compound	space group	case	functional	result
Ta2WMo6 intermetallic	C2/m	+2% uniaxial strain along [001], other dimensions held	DFT (r2SCAN)	density of states within about 0.2 eV of the Fermi energy 0.463 states/eV per atom; strain energy Es 8.284 meV atom⁻¹; σ (uniaxial, tension positive) 8.074 GPa
Ta3MoCo2Cu2	P4mm	-	DFT-PBEsol	density of states within about 0.2 eV of the Fermi energy 0.924 states/eV per atom; DOS spin polarization near EF -6.86 %; highest spin moment of any atom 0.314 Bohr magnetons
RhPd3	Pmmn	-	hybrid DFT (HSE06)	density of states within about 0.2 eV of the Fermi energy 0.492 states/eV per atom; DOS spin polarization near EF -69.47 %; highest spin moment of any atom 1.678 Bohr magnetons
PtNb2Se6 (platinum niobium selenide)	C2/m	at 2 GPa	rev-vdW-DF2	density of states within about 0.2 eV of the Fermi energy 0.214 states/eV per atom